Simulation summary

Compound	Space group	Case	Method	Remark	Result
Co3NiSi8	I4/mmm	-2% biaxial strain in the (001) plane	GFN1-xTB (tight binding)	-	energy relative to the unstrained cell 5.316 meV/atom; mean in-plane stress, positive in tension -2.751 GPa
Sn<sub>2</sub>Cu<sub>3</sub>Ag<sub>3</sub>	Pmm2, orthorhombic	+0.75% (100) biaxial strain	DFT-PBE	doubtful	energy relative to the unstrained cell 0.575 meV/atom
Zr4Co7Ge6	Im-3m	+1% uniaxial strain along [001], other dimensions held	MACE-MPA-0 (machine-learned potential)	-	energy relative to the unstrained cell 1.178 meV/atom; uniaxial stress, positive in tension 2.571 GPa
Ca2LaCP	P4mm	-1.5% biaxial strain in the (001) plane	PET-OMAD-S (machine-learned potential)	-	energy relative to the unstrained cell 2.325 meV/atom; mean in-plane stress, positive in tension -1.025 GPa
NiPd<sub>2</sub>CoGe<sub>4</sub>	Pm, monoclinic	uniaxial [001] strain of -0.75%	SevenNet-0 (machine-learned potential)	doubtful: it relaxed to a cell whose proportions differ from the given one's by over 8%	energy relative to the unstrained cell 0.157 meV/atom; uniaxial stress, positive in tension -0.445 GPa
ZnCoSiO<sub>4</sub>	Imma, orthorhombic	+1% (100) biaxial strain	rigid-ion Morse (force field)	-	energy relative to the unstrained cell 2.142 meV/atom; mean in-plane stress, positive in tension 3.410 GPa
ordered HgS<sub>0.5</sub>Te<sub>0.5</sub>	P-4m2, tetragonal	under uniaxial strain of +1.5% in the [001] direction, other dimensions fixed	r2SCAN+rVV10	-	energy relative to the unstrained cell 1.141 meV/atom; uniaxial stress, positive in tension 0.865 GPa
Al<sub>3</sub>GaIn<sub>2</sub>P<sub>6</sub>	Cm, monoclinic	uniaxial [010] strain of -2%	DFT-PBEsol	-	energy relative to the unstrained cell 3.157 meV/atom; uniaxial stress, positive in tension -2.296 GPa
galena (PbS)	Fm-3m	+0.5% biaxial strain in the (001) plane	PET-OMat-S (machine-learned potential)	-	energy relative to the unstrained cell 0.531 meV/atom; mean in-plane stress, positive in tension 0.622 GPa
WHfO<sub>5</sub>	Pm, monoclinic	sheared by +1.2% between the [010] and [001] axes	PET-MAD-S 1.6 (machine-learned potential)	-	energy relative to the unstrained cell -0.510 meV/atom; shear stress 0.455 GPa
ordered GaTe<sub>0.5</sub>Se<sub>0.5</sub>	-	2D slab, in-plane uniaxial ε = +2%, ⊥ shortest lattice translation, other dimensions kept constant	SevenNet-l3i5+D3(BJ) (machine-learned potential)	-	energy relative to the unstrained cell 1.861 meV/atom; uniaxial stress, positive in tension 0.890 N/m
ordered W<sub>0.5</sub>Mo<sub>0.5</sub>Se<sub>2</sub>	P-6m2, hexagonal	+3.6% (0001) biaxial strain	r2SCAN+rVV10	-	energy relative to the unstrained cell 36.93 meV/atom; mean in-plane stress, positive in tension 7.512 GPa
C54 TiSi<sub>2</sub>	-	uniaxial [010] strain of -2.4%	DFT-PBE	-	energy relative to the unstrained cell 8.430 meV/atom; uniaxial stress, positive in tension -8.094 GPa
Si<sub>7</sub>C<sub>3</sub>	R3m, rhombohedral	-1.5% (0001) biaxial strain	BLYP	doubtful	energy relative to the unstrained cell 4.366 meV/atom
AgCuAl2	P-6m2	+1% biaxial strain in the (10-10) plane	EAM (force field)	-	energy relative to the unstrained cell 1.274 meV/atom; mean in-plane stress, positive in tension 1.282 GPa
Si<sub>6</sub>GeSn<sub>5</sub>	P3m1, trigonal	-2% (0001) biaxial strain	PET-OMat-S+D3(BJ) (machine-learned potential)	-	energy relative to the unstrained cell 8.260 meV/atom; mean in-plane stress, positive in tension -2.659 GPa